* Ti3Pt2NiSi3 in P3m1, +2% uniaxial strain along [11-20]: B3PW91 computed band gap 1.74 eV